DFT results

At the RPBE level, the (0001) surface of osmium strained by +2% and held at 75 °C under a pressure of 100 Pa (remark: counted from water less hydrogen) shows an O adsorbate energy of -0.20 eV. At the PBE level, Cu/Rh(111) at 190 °C and 10000 Pa (remark: counted from water less hydrogen) shows an O adsorbate energy of 0.65 eV.